Simulation summary

Within DFT (r2SCAN), Ca2Ni4InSb3 (space group P-4m2) is found to have a formation energy from the elements of -0.53 eV per atom.